Calculated properties

r²SCAN ΔSCF on r²SCAN+rVV10 geometries run on non-crystalline HfO₂ carrying 6.7 fluorine atoms per nm² of surface, Hf atom (bonded to 4 N, and to F of the surface) of intact adsorbed Hf(NMe2)4, coverage 0.84 per nm² (remark: not checked against measurements; one small patch, and a learned potential made the glass; the surface is metastable, as it has a lower form; less sure for a transition metal in a compound) finished: Hf 4f7/2 binding energy shift relative to Hf bonded to 4 N in gas-phase Hf(NMe2)4 = 1.46 eV, initial-state Hf 4f7/2 CLS referenced to Hf bonded to 4 N in Hf(NMe2)4 vapor = 2.34 eV, core-hole screening contribution to the Hf 4f7/2 BE shift, referenced to Hf bonded to 4 N in gaseous tetrakis(dimethylamino)hafnium = -0.88 eV